Computed values

Task: estimate the PET-OMat-S (machine-learned potential) result for Cs2LiIrBr6 in P-3m1.
Answer: bulk modulus K 8 GPa

Task: estimate the optB86b-vdW result for Al3 As1 In1 N3 in R3m.
Answer: electronic density of states near the Fermi level (within about 0.2 eV) 0.137 states/eV per atom

Task: estimate the GGA-PBEsol result for ZrMn2Co2Cu in Imm2 (remark: not the ground state).
Answer: mass density 8.543 g/cm³, mean NN distance 2.422 Å, lattice parameter a 4.541 Å, unit-cell parameter b 4.851 Å, lattice constant c 6.750 Å and average bond length from Co to its 6 closest atoms 2.387 Å

Q: What does HSE give for barium silver vanadium sulfide (BaAg2VS4) in I222?
A: The net spin moment is 0.12 μB per atom.

Task: estimate the PET-OMAD-S+D3(BJ) (machine-learned potential) result for scandium indium gallium nitride (Sc2InGaN4) in P2/m.
Answer: V/N 10.9 A^3/atom

Q: What does r²SCAN give for wurtzite BP in P63mc ((10-10) in-plane biaxial strain of +0.5%)?
A: The lattice constant c is 5.316 Å, the mass density is 2.954 g/cm³, the mean NN distance is 1.959 Å, the shortest B–neighbor distance in the first coordination shell is 1.959 Å, the maximum first-shell bond length around boron is 1.989 Å and the strain along the (10-10) plane normal is -0.086 %.
In the lab, unstrained BP (cubic, F-43m) shows a density of 2.9 g/cm³ (298 K).

Task: estimate the PET-MAD-S 1.6 (machine-learned potential) result for Cd1 S4 Se2 Zn5 in P3m1 (under +2.25% shear between [11-20] and [1-100]).
Answer: E_strain 0.908 meV atom⁻¹ and τ 0.616 GPa

Task: estimate the HSE06+D3 result for Br1 Cl3 Sn1 in Pmn21.
Answer: calculated energy band gap 4.49 eV

Task: estimate the GGA-PBEsol result for O4 Si1 Ti1 in I-4 ((001) in-plane biaxial strain of -1%).
Answer: strain along the (001) plane normal 1.489 %

Q: What does GLLB-SC give for indium aluminum nitride (InAl2N3) in P-3m1 (under 6 GPa pressure)?
A: The calculated minimum direct band gap is 4.646 eV.

Task: estimate the TM result for Al2 Ga1 La3 Y3 Zn3 in Imm2 (remark: doubtful: it includes the strain energy of another functional's geometry).
Answer: formation energy per atom -0.38 eV per atom

Q: What does r²SCAN give for Au2 Ba4 O1 S7 Sr1 in Cm ((100) in-plane biaxial strain of +3%)?
A: The V/N is 27.4 A^3/atom.